Within r2SCAN+rVV10, a (102)-oriented Al2KNaSb8 surface (Pm) is found to have a surface energy γ of 0.55 J/m².
Within r2SCAN+rVV10, a (0001)-oriented C4K3S surface (R-3m) is found to have a surface energy γ of 0.08 J/m².
a (100)-oriented Pd2Pt surface (C2/m) was studied in r2SCAN+rVV10, where its surface energy γ equals 1.98 J/m².
Within r2SCAN+rVV10, the (101) surface of P4O6Se (P21/c) is found to have a surface energy γ of 0.17 J/m².
a (210)-oriented AsCoTe surface (P2_13) (without spin polarization) was studied in DFT (r2SCAN), where its surface energy γ equals 1.05 J/m².
a (02-21)-oriented Ni3O8Pd surface (R-3m) (without spin polarization) was studied in DFT (r2SCAN), where its surface energy γ equals 1.59 J/m².
Within r2SCAN+rVV10, a (011)-oriented BaCu2O4 surface (Fmmm) is found to have a surface energy γ of 0.51 J/m².
Within r2SCAN+rVV10, a (0001)-oriented Al3KP4Sn surface (R3m) (remark: may be polar) is found to have a surface energy γ of 0.70 J/m².
Within r2SCAN+rVV10, the (001) surface of Sr3GeS2 (C2/m) is found to have a surface energy γ of 0.76 J/m².
The (010) surface of ErWB4 (Pbam) was studied in DFT (r2SCAN), where its surface energy γ equals 2.82 J/m².
The (210) surface of WB2 (Pmmn) was studied in DFT (r2SCAN), where its surface energy γ equals 3.47 J/m².
a (10-12)-oriented LiMoN2 surface (P6_3/mmc) was studied in DFT (r2SCAN), where its surface energy γ equals 1.03 J/m².
a (210)-oriented ClHP2Pt2S2 surface (Pc) was studied in DFT (r2SCAN), where its surface energy γ equals 0.61 J/m².
The (0001) surface of BeBCN3 (P63/m) was studied in DFT (r2SCAN), where its surface energy γ equals 0.06 J/m².
a (201)-oriented Mg2O4Pd surface (Cmmm) was studied in r2SCAN+rVV10, where its surface energy γ equals 1.46 J/m².
a (113)-oriented B6TaV3 surface (Amm2) was studied in DFT (r2SCAN), where its surface energy γ equals 2.71 J/m².